formula; system; theory; remark; result
SiI4/C54-TiSi2(001), clean surface; molecular adsorbate, areal density 0.64 nm⁻²; r2SCAN+rVV10; "partly dissociated, with a bond stretched by over 18%; the thin slab distorts; the surface is metastable, as it has a lower form; at best metastable, as a reacted form is lower in r2SCAN+rVV10; a bond of the surface opens"; "shortest bond from adsorbate I to surface Ti 2.78 Å; largest change in I-Si bond length on adsorption 0.604 Å"
SiI3N(CH3)2/TiSi(210) (Si termination, lattice parameters b < c < a); -; rev-vdW-DF2; -; "shortest bond from adsorbate I to surface Ti 2.91 Å; longest C-N bond length within the adsorbate 1.47 Å; N-Si bond length within the adsorbate 1.71 Å; longest Si-I bond length within the adsorbate 2.56 Å"